DFT-r2SCAN gives NdPt2B (P6222) a Fermi-level density of states of 0.25 per eV per atom.
DFT-r2SCAN gives the Mg-Ti-Au compound Mg<sub>4</sub>TiAu<sub>5</sub> (Pmmm, No. 47) a Fermi-level density of states of 0.37 per eV per atom.
DFT-r2SCAN predicts that the La-Mg-Pt-Al compound La<sub>2</sub>MgPt<sub>3</sub>Al<sub>4</sub> (P-4m2, No. 115) has a Fermi-level density of states of 0.62 per eV per atom.
DFT-r2SCAN predicts that the Mg-Pd-Au compound Mg<sub>3</sub>PdAu (Cmcm, No. 63) has a Fermi-level density of states of 0.28 per eV per atom.
DFT-r2SCAN gives Zr2RhPt9 (P4/mmm) a Fermi-level density of states of 0.73 per eV per atom.
DFT-r2SCAN gives HfRhAuZn (I-4m2) a Fermi-level density of states of 0.12 per eV per atom.
DFT-r2SCAN predicts that Ba6Sr2Mg (C2/m) has a Fermi-level density of states of 0.69 per eV per atom.
DFT-r2SCAN gives Sr3Ir4Ga4 (I-43m) a Fermi-level density of states of 0.50 per eV per atom.
r2SCAN+rVV10 gives PdAu2Te6 (P-31m) a Fermi-level density of states of 0.51 per eV per atom.
DFT-r2SCAN gives rock-salt ZrAs a Fermi-level density of states of 0.50 per eV per atom.
r2SCAN+rVV10 predicts that La<sub>4</sub>SbP<sub>3</sub> (Pmmm, No. 47) has a Fermi-level density of states of 0.040 per eV per atom.
DFT-r2SCAN gives Ni2RuIr (I-4m2) a Fermi-level density of states of 0.87 per eV per atom.